First-principles data

Q: What does ensemble Monte Carlo (on r2SCAN's valleys corrected by HSE06) give for ordered BeSn0.5Ge0.5P2 in I-4 (remark: with couplings borrowed from higher states)?
A: The drift velocity of electrons in an electric field of 100 kV/cm is 1.06 10⁷ cm/s.

Q: What does ensemble Monte Carlo (on r2SCAN's valleys corrected by HSE06) give for As4BeSn2Zn in I-4?
A: The drift velocity of electrons in an electric field of 100 kV/cm is 0.67 10⁷ cm/s.